First-principles data

With binary-encounter-Bethe (BEB) theory on Hartree-Fock orbitals with an ωB97M-V threshold, we obtain for gaseous CH2FBr (name: bromofluoromethane) (remark: this method missed its lab check) a peak electron-impact TICS of 7.08 Å². Calculations on gaseous POF2 (name: difluorooxophosphorus) with binary-encounter-Bethe (BEB) theory on Hartree-Fock orbitals with an ωB97M-V threshold (remark: this method missed its lab check) yield a peak electron-impact TICS of 5.41 Å². Calculations on gaseous TaCl5(SMe2) (name: pentachloro(dimethyl sulfide)tantalum) with binary-encounter-Bethe (BEB) theory on G0W0 levels//ωB97X-D3(BJ) (remark: not checked against measurements) yield a peak electron-impact TICS of 32.0 Å² and an energy of the electron-impact ionisation cross-section maximum of 68 eV. With binary-encounter-Bethe (BEB) theory on G0W0 levels//ωB97X-D3(BJ), we obtain for gaseous PH2(NiPr2) (name: (diisopropylamino)phosphine) (remark: this method missed its lab check) a peak electron-impact TICS of 24.6 Å². Calculations on gaseous SnCl2(SMe2) (name: dichloro(dimethyl sulfide)tin) with binary-encounter-Bethe (BEB) theory on Hartree-Fock orbitals with an ωB97M-V threshold (remark: this method missed its lab check) yield a peak electron-impact TICS of 19.4 Å². Calculations on gaseous AlH2(NCO) (name: dihydrido(isocyanato)aluminium) with binary-encounter-Bethe (BEB) theory on Hartree-Fock orbitals with an ωB97M-V threshold (remark: this method missed its lab check) yield a peak electron-impact TICS of 7.54 Å². With binary-encounter-Bethe (BEB) theory on G0W0 levels//ωB97X-D3(BJ), we obtain for gaseous RuH(PF3)3 (name: hydridotris(trifluorophosphine)ruthenium) (remark: not checked against measurements) a peak electron-impact TICS of 23.9 Å² and an energy of the electron-impact ionisation cross-section maximum of 101 eV. Calculations on gaseous GeF2Br2 (name: dibromodifluorogermane) with binary-encounter-Bethe (BEB) theory on G0W0 levels//ωB97X-D3(BJ) (remark: this method missed its lab check) yield a peak electron-impact TICS of 12.3 Å². With binary-encounter-Bethe (BEB) theory on Hartree-Fock orbitals with an ωB97M-V threshold, we obtain for gaseous AsO2 (name: arsenic dioxide) (remark: this method missed its lab check; its ionization threshold is unsure) a peak electron-impact TICS of 5.44 Å². With binary-encounter-Bethe (BEB) theory on G0W0 levels//ωB97X-D3(BJ), we obtain for gaseous IrCp(C2Me2)(CO) (name: (2-butyne)(carbonyl)(cyclopentadienyl)iridium) (remark: not checked against measurements) a peak electron-impact TICS of 33.8 Å² and an energy of the electron-impact ionisation cross-section maximum of 72 eV. With binary-encounter-Bethe (BEB) theory on Hartree-Fock orbitals with an ωB97M-V threshold, we obtain for gaseous Al(CF3)3 (name: tris(trifluoromethyl)aluminium) (remark: this method missed its lab check; its ionization threshold is unsure) a peak electron-impact TICS of 14.4 Å². With binary-encounter-Bethe (BEB) theory on Hartree-Fock orbitals with an ωB97M-V threshold, we obtain for gaseous GaCl2(StBu) (name: (tert-butanethiolato)dichlorogallium) (remark: this method missed its lab check) a peak electron-impact TICS of 22.0 Å². Calculations on gaseous Pt(CO)2(PH3) (name: dicarbonyl(phosphine)platinum) with binary-encounter-Bethe (BEB) theory on G0W0 levels//ωB97X-D3(BJ) (remark: not checked against measurements) yield a peak electron-impact TICS of 18.3 Å² and an energy of the electron-impact ionisation cross-section maximum of 76 eV. Calculations on gaseous C4F10 (name: decafluorobutane) with binary-encounter-Bethe (BEB) theory on G0W0 levels//ωB97X-D3(BJ) (remark: this method missed its lab check) yield a peak electron-impact TICS of 16.9 Å². Calculations on gaseous PF2Cl (name: chlorodifluorophosphine) with binary-encounter-Bethe (BEB) theory on G0W0 levels//ωB97X-D3(BJ) (remark: this method missed its lab check) yield a peak electron-impact TICS of 8.15 Å². With binary-encounter-Bethe (BEB) theory on G0W0 levels//ωB97X-D3(BJ), we obtain for gaseous Au(NH3) (name: amminegold) (remark: not checked against measurements) a peak electron-impact TICS of 11.8 Å² and an energy of the electron-impact ionisation cross-section maximum of 70 eV. With binary-encounter-Bethe (BEB) theory on G0W0 levels//ωB97X-D3(BJ), we obtain for gaseous NI (name: nitrogen monoiodide) (remark: this method missed its lab check) a peak electron-impact TICS of 6.75 Å². Calculations on gaseous CF3I (name: trifluoroiodomethane) with binary-encounter-Bethe (BEB) theory on Hartree-Fock orbitals with an ωB97M-V threshold (remark: this method missed its lab check) yield a peak electron-impact TICS of 8.66 Å². With binary-encounter-Bethe (BEB) theory on Hartree-Fock orbitals with an ωB97M-V threshold, we obtain for gaseous SiFBr2 (name: dibromofluorosilyl radical) (remark: this method missed its lab check) a peak electron-impact TICS of 10.9 Å². With binary-encounter-Bethe (BEB) theory on Hartree-Fock orbitals with an ωB97M-V threshold, we obtain for gaseous SeH(OSiMe3) (name: hydrido(trimethylsiloxo)selenium) (remark: this method missed its lab check) a peak electron-impact TICS of 17.1 Å². With binary-encounter-Bethe (BEB) theory on Hartree-Fock orbitals with an ωB97M-V threshold, we obtain for gaseous PH(SiH3) (name: hydrido(silyl)phosphorus) (remark: this method missed its lab check) a peak electron-impact TICS of 8.81 Å². With binary-encounter-Bethe (BEB) theory on G0W0 levels//ωB97X-D3(BJ), we obtain for gaseous C2H (name: ethynyl radical) (remark: this method missed its lab check) a peak electron-impact TICS of 4.13 Å². With binary-encounter-Bethe (BEB) theory on Hartree-Fock orbitals with an ωB97M-V threshold, we obtain for gaseous GeH2Et (name: ethyldihydridogermanium) (remark: this method missed its lab check) a peak electron-impact TICS of 10.0 Å². With binary-encounter-Bethe (BEB) theory on Hartree-Fock orbitals with an ωB97M-V threshold, we obtain for gaseous SbEt3 (name: triethylantimony) (remark: this method missed its lab check) a peak electron-impact TICS of 21.5 Å².